Computed values

Boltzmann transport at a constant relaxation time (r2SCAN's bands fitted to HSE06's, with spin-orbit coupling) predicts that CuZn2AlTe4 [I-42m] (temperature: 600, bands: hse06, doping: 20) has a S (n-type, 10²⁰ cm⁻³, 600 K, constant τ) of -168 μV/K, an electron m*_cond at n = 10²⁰ cm⁻³ and 600 K of 0.28 m_0, a complexity factor Nv*K* at an electron doping level of 10²⁰ cm⁻³ and T = 600 K of 4.7, a peak thermoelectric power factor (PF) for electrons at 600 K with a constant relaxation time of 10 fs of 67.1 μW/(cm K²), an n-type PF_max (best axis, 600 K, τ = 10 fs) of 72.1 μW/(cm K²) and a ratio of the maximum n-type power factor along the best axis to the worst-axis power factor at the same carrier concentration and 600 K of 1.3. Boltzmann transport at a constant relaxation time (r2SCAN's bands fitted to HSE06's, with spin-orbit coupling) predicts that kochkarite (PbBi4Te7) (temperature: 600, bands: hse06, doping: 20) has a S (n-type, 10²⁰ cm⁻³, 600 K, constant τ) of -131 μV/K, an electron m*_cond at n = 10²⁰ cm⁻³ and 600 K of 0.27 m_0, a complexity factor Nv*K* at an electron doping level of 10²⁰ cm⁻³ and T = 600 K of 3.0, a peak thermoelectric power factor (PF) for electrons at 600 K with a constant relaxation time of 10 fs of 18.0 μW/(cm K²), an n-type PF_max (best axis, 600 K, τ = 10 fs) of 25.4 μW/(cm K²) and a ratio of the maximum n-type power factor along the best axis to the worst-axis power factor at the same carrier concentration and 600 K of 8.5. Boltzmann transport at a constant relaxation time (r2SCAN's bands fitted to HSE06's, with spin-orbit coupling) predicts that ZnS (zinc sulphide) [P6222] (temperature: 600, bands: hse06, doping: 20) has a S (n-type, 10²⁰ cm⁻³, 600 K, constant τ) of -65 μV/K, an electron m*_cond at n = 10²⁰ cm⁻³ and 600 K of 0.24 m_0, a complexity factor Nv*K* at an electron doping level of 10²⁰ cm⁻³ and T = 600 K of 1.0, a peak thermoelectric power factor (PF) for electrons at 600 K with a constant relaxation time of 10 fs of 4.8 μW/(cm K²), an n-type PF_max (best axis, 600 K, τ = 10 fs) of 4.9 μW/(cm K²) and a ratio of the maximum n-type power factor along the best axis to the worst-axis power factor at the same carrier concentration and 600 K of 1.1.